Computed values

CHNH adsorbed on Si/Ti-terminated C54-TiSi2(131) (axes a < b < c)
functional: rev-vdW-DF2
Bader charge on the adsorbate (net): -1.51 e
adsorption-induced work function change at a coverage of one adsorbate per 1.11 nm²: -0.40 eV
highest harmonic wavenumber of the adsorbate: 3379 cm-1

reaction SiH2I* → SiHI* + H* on Si-terminated ZrSi2(021) (axes c < a < b)
functional: optB88-vdW//rev-vdW-DF2
remark: not checked against measurements
surface reaction energy ΔE, each adsorbate in its own cell: -0.27 eV

monoclinic HfO2(-111) fluorinated to 18.3 F atoms/nm², surface F atom (bonded to Hf; 0.5 Å below the adsorbate-free surface's top heavy atom) beside intact adsorbed EtSH, coverage 0.76 × 10¹⁴ cm⁻²
functional: r2SCAN on r2SCAN+rVV10 geometries
remark: the surface is metastable, as it has a lower form; a bond of the surface opens
ground-state QTAIM charge of F: -0.68 e
Q_Bader of F (final state, incl. core-hole charge): 0.04 e

HfZrO4 (space group Cmmm), C on Hf's site
functional: HSE06
remark: the carriers may be the host's own; a charge may not be stable; the host's gap may be too narrow
trap level E_t − E_v (4+/0): 0.91 eV
trap depth E_c − E_t (4+/0): 4.41 eV

polar orthorhombic (Pca21) Hf0.5Zr0.5O2 with Nb on 6.25% of the cation sites and N on 3.12% of the anion sites, stress-free, one quasi-random Hf15Zr15Nb2O62N2 cell, uniform polarization reversal through the tetragonal structure
functional: HSE06 on r2SCAN+rVV10 geometries
theoretical band-gap energy (at the transition state): 4.67 eV

amorphous oxide of In and Ga in the atomic ratio 3:1, O atom (of a hydroxyl; neighbours In at 2.08 Å (which has 6 O), In at 2.17 Å (6 O), In at 2.18 Å (6 O); H at 1.058 Å; 1.06 Å from the defect) at interstitial H (charge -1; as a hydroxyl; nearest metals Ga at 2.5 Å, Ga at 2.5 Å, In at 2.5 Å, In at 2.6 Å and In at 2.7 Å)
functional: HSE06 on r2SCAN geometries
remark: such values missed their lab check; a learned potential made the glass; metals trap two of the electrons, and in HSE06 such forms are almost never as stable as charge +1; the sign means little, as η is near 1
¹⁷O NMR quadrupolar coupling parameter C_Q: 1.40 MHz
electric field gradient asymmetry parameter: 0.52

4H-SiC (0001) surface with all dangling bonds capped by H, reaction NH3(g) + H* → NH2* + H2(g) (exchange with a surface group; the two bonds swap partners) at a surface Si atom, 0.98 nm² supercell
functional: transition-state theory on rev-vdW-DF2//r2SCAN+rVV10
remark: not checked against measurements
lg(r/s⁻¹) per free surface site, gas → TS, 1 Torr, 1100 °C: -2.7
lg(r/s⁻¹) per free surface site, gas → TS, 1 Torr, 1350 °C: -1.9
lg(r/s⁻¹) per free surface site, gas → TS, 1 Torr, 1600 °C: -1.2

Si(110) surface with all other sites capped by H, band of the bend of SiH bonded to three Si (the lower in wavenumber of 2 such; one mode per cell) at the reacting site after the step Si2H5* → SiH* + SiH4(g) (at two bonded surface atoms (Si-Si2H5 and Si-H)), 1.3 nm² surface cell
functional: PBEsol
remark: not checked against measurements; the product may have lower forms
IR intensity per cell with the field normal to the surface: 0.6 km/mol

free-standing ZrO2 slab (parent phase: monoclinic P21/c, orientation: (100), cation layers: 6), H2O coverage of 2 per 28 Å² on each side
functional: one-shot HSE06 on r2SCAN+rVV10 orbitals and geometries
remark: the same calculation in r2SCAN+rVV10 missed its lab check
surface formation energy (mean of both faces, relative to the crystal and free H2O at 0 K): -0.02 J/m^2
mean H2O uptake energy per molecule, relative to the adsorbate-free film (negative if downhill): -1.420 eV

the gas-phase dissociative electron attachment e⁻ + Al(vinyl)3 → Al(vinyl)2⁻ + C2H3
functional: PBE0-D3(BJ)//ωB97X-D3(BJ)
remark: not checked against measurements
thermodynamic threshold energy at 0 K: 2.74 eV

Si46N32C26H28 model of a-SiCN:H at 21 at% H, reaction Si-C + HF → Si-F + H-C of one molecule with one Si-C bond, at one 1.91 Å bond picked as typical, with the attacked Si bonded to 2 N and 2 C, and the leaving C to 4 Si at angles of 98°, 118° and 137° to the bond, at the transition state
functional: r2SCAN+rVV10
remark: the glass is a bond-switching model
net atomic charge on the attacked Si (Bader): 2.84 e
leaving C Bader charge: -2.54 e
AIM charge on the fluorine atom from the reactant molecule: -0.80 e
atoms-in-molecules (AIM) net charge of the transferred hydrogen: 0.44 e

reaction cyclo[CH(SiI3)CHCHCHCH]* → cyclo[CH(SiI2)CHCHCHCH]* + I* on CsCl-type RuSi(110)
functional: non-spin-polarized r2SCAN+rVV10//rev-vdW-DF2
remark: the same calculation in rev-vdW-DF2 missed its lab check; these minima needn't be the lowest
forward reaction barrier relative to the local minimum directly before the TS: 0.084 eV
reverse barrier height measured from the first local minimum past the saddle point: 0.255 eV

splitting of chemisorbed CH2CHCHCHCCH into adsorbed CHCHCHCHCCH and a hydrogen adatom on Al-terminated θ-CuAl2(001)
functional: optB88-vdW//rev-vdW-DF2
remark: the same calculation in rev-vdW-DF2 missed its lab check
E_TS − E_IS, with the adsorbed reactant as initial state: 1.31 eV
transition-state energy relative to the gas-phase reactant: -1.88 eV

hexagonal GaN, Ag_{Ga}, spin magnetic moments of 2 and 1 μB in charge states 0 and -1, respectively
functional: r2SCAN
offset ΔQ of the potential energy curve minima for charge states 0 and -1: 1.33 amu^½ Å
maximum atomic displacement between charge states 0 and -1: 0.08 Å

isolated neutral Y–Hg atom pair, state: lowest found, energy reference: free atoms
functional: scalar-relativistic CCSD(T)
remark: not checked against measurements
energy relative to the separated atoms at R = 0.35 Å: 10552.3 eV
energy relative to the separated atoms at R = 0.4 Å: 7275.8 eV
energy relative to the separated atoms at R = 1.1 Å: 172.2 eV
energy relative to the separated atoms at R = 1.2 Å: 113.3 eV
energy relative to the separated atoms at R = 1.3 Å: 75.81 eV
energy relative to the separated atoms at R = 1.4 Å: 51.50 eV

gas-phase dissociative ionization e⁻ + AlMe(NMe2) → Al(NMe2)⁺ + CH3 + 2 e⁻
functional: ωB97M-V//ωB97X-D3(BJ)
remark: not checked against measurements
thermodynamic threshold energy at 0 K: 9.24 eV

non-crystalline In–Ga–Zn oxide with [In]:[Ga]:[Zn] = 2:1:1, In atom (neighbours O at 2.07, 2.16, 2.22, 2.31 and 2.42 Å; H at 1.88 Å; nearest metal Zn at 3.01 Å; 1.88 Å from the defect) at an O vacancy holding two H (charge 0; as two H on metals; the missing O was bonded to 2 In and 2 Zn; nearest metals Zn at 2.0 Å, In at 2.1 Å, In at 2.2 Å, Zn at 2.5 Å and Zn at 3.4 Å)
functional: HSE06 ΔSCF on r2SCAN geometries
remark: not checked against measurements; a learned potential made the glass
In 3d core-level shift (CLS) from the mean In binding energy in the pristine film: 0.18 eV

zinc blende BP, Mg_{B}
functional: HSE06
remark: a charge may not be stable; not checked against measurements
highest stable charge q: 1 e

the gas-phase ion-pair formation e⁻ + (CH2SiH3)2 → CH2SiH3⁺ (rearranged) + CH2SiH3⁻ + e⁻, parent molecule: 1,4-disilabutane
functional: CCSD(T)//ωB97X-D3(BJ)
remark: not checked against measurements
thermodynamic threshold energy at 0 K: 9.49 eV

CuAu-I ordered InGaAs2, V_{As}–V_{In} pair, chemically ordered alloy, most stable configuration at every charge state
functional: r2SCAN
remark: not checked against measurements
lowest principal value of the defect elastic dipole, q = +1, Fermi energy at the valence-band maximum (expansion positive): -2.8 eV
intermediate principal value of the elastic dipole tensor (positive = expansive) for charge state +1, Fermi level at the VBM: -2.7 eV
most positive principal value of the elastic dipole tensor for charge state +1, Fermi level pinned at the VBM (positive for an expansive defect): -0.7 eV

gas-phase reaction Sc(N(CH3)2)3 → Sc(CH3NCH2)(N(CH3)2) + HN(CH3)2
functional: r2SCAN+rVV10//PBE0-D3(BJ)
remark: the same calculation in ωB97M-V missed its lab check on main-group barriers; the saddle lies below the separated products
transition-state enthalpy relative to reactants at 298 K, one step: 139.7 kJ mol⁻¹

H loss from cyclo[C(CHCH)CHCHCHCHCH]* to the surface, giving cyclo[C(CHC)CHCHCHCHCH]* + H*, on Ru(0001)
functional: optB88-vdW//rev-vdW-DF2
remark: not checked against measurements
surface reaction energy ΔE, each adsorbate in its own cell: -0.21 eV

gaseous PClBr2⁺, doublet, cation of: dibromochlorophosphine
functional: ωB97X-D3(BJ)
charge on the P atom from Hirshfeld population analysis (HPA): 0.38 e
charge on the Cl atom from Hirshfeld population analysis (HPA): 0.16 e
Hirshfeld charge q(Br) per atom: 0.23 e
spin population (Hirshfeld) of the phosphorus atom: 0.50
spin population (Hirshfeld) of the chlorine atom: 0.14
Hirshfeld atomic spin population of each Br: 0.18

the gas-phase dissociative ionization e⁻ + Mo(CO)5(CNMe) → Mo(CO)5 + CNMe⁺ + 2 e⁻, CNMe: methyl isocyanide
functional: B2GP-PLYP-D3(BJ)//ωB97X-D3(BJ)
remark: not checked against measurements
thermodynamic threshold energy at 0 K: 13.27 eV